Simulation summary

We ran r2SCAN+rVV10 on C5H5BO4 (P21/c, monoclinic) and found that its calculated energy band gap is 2.67 eV.
We ran DFT (r2SCAN) on Pd2CaF8 (C2/m, monoclinic) and found that its second-order elastic constant C46 is 6.0 GPa.
We ran DFT (r2SCAN) on Y13Lu3O24 (C2, monoclinic) and found that its second-order elastic constant C46 is -0.4 GPa.
When Fe3Mg2Ge4 (Fmmm, orthorhombic) is calculated with DFT (r2SCAN), the magnetic moment per atom is 0.00 μ_B/atom.
When AlMg11Ca17 (Cm, monoclinic) is calculated with DFT (r2SCAN), the nearest-neighbour Mg–Al distance is 3.05 Å, the first-neighbor distance r(Mg–Mg) is 3.10 Å, the nearest-neighbour Ca–Mg distance is 3.31 Å, the nearest-neighbour Ca–Al distance is 3.34 Å and the first-neighbor distance r(Ca–Ca) is 3.51 Å.
When Er2TbNa3S6 (C2/m, monoclinic) is calculated with DFT (r2SCAN), the effective mass of electrons is 0.54 m_e.
We ran DFT (r2SCAN) on CaMgSn (Pnma) and found that its V_zz at the Ca nucleus is 0.92 ×10²¹ V/m², its EFG asymmetry parameter η at the Ca site is 0.26, its absolute value of eQV_zz/h at the calcium nucleus is 0.911 MHz, its maximum calcium nuclear quadrupole resonance (NQR) frequency is 0.194 MHz, its V_zz at the Mg nucleus is 0.44 ×10²¹ V/m² and its EFG asymmetry parameter η at the Mg site is 0.59.
When SnNi2Ca6 (Immm, orthorhombic) is calculated with DFT (r2SCAN), the ρ × λ (worst axis) is 66.8 ×10⁻¹⁶ Ω m².
When AlCu6Ca12 (Im-3, cubic) is calculated with DFT (r2SCAN), the ratio of absorption cross-section to particle volume for a small sphere suspended in water at wavelengths of 400 to 700 nm is 40 μm²/μm³ and the ratio of absorption cross-section to particle volume for a small sphere suspended in water at wavelengths of 700 to 1350 nm is 6.8 μm²/μm³.
When Sn3AlSr3 (C2/m, monoclinic) is calculated with DFT (r2SCAN), the Sr-4d N(E_F) per eV per Sr atom is 0.28, the Al-3p N(E_F) per eV per Al atom is 0.14, the Sn-5s N(E_F) per eV per Sn atom is 0.023 and the Sn-5p N(E_F) per eV per Sn atom is 0.17.
We ran DFT (r2SCAN) on RhSc2Na3O6 (C2/m, monoclinic) and found that its average volume of sodium atoms by Bader partitioning is 7.7 Å3, its average volume of scandium atoms by Bader partitioning is 8.2 Å3, its average volume of rhodium atoms by Bader partitioning is 12.7 Å3 and its average volume of oxygen atoms by Bader partitioning is 13.8 Å3.
When NpLiSbS4 (Imma, orthorhombic) is calculated with r2SCAN+rVV10, the avg. Bader charge (Li) is 0.90 e, the avg. Bader charge (Np) is 2.03 e, the avg. Bader charge (Sb) is 1.32 e and the avg. Bader charge (S) is -1.06 e.
When In3NiSc12 (P4/mmm, tetragonal) is calculated with DFT (r2SCAN), the number of electrons in occupied 5p states per In atom is 2.9 and the indium 5p band centre (filled states only, Fermi level at zero) is -1.87 eV.
We ran r2SCAN+U+rVV10 on Mn4Co2CaO12 (P1, triclinic) and found that its E above hull is 56 meV/atom and its density is 4.60 g/cm^3.
When CaGaSi (P63/mmc) is calculated with DFT (r2SCAN), the real part of the dielectric constant at a wavelength of 633 nm is 9.0 and the dielectric loss factor ε″ at 633 nm wavelength is 6.1.
When Pd2NbTaB2 (Amm2, orthorhombic) is calculated with DFT (r2SCAN), the ρ × λ (worst axis) is 27.2 ×10⁻¹⁶ Ω m².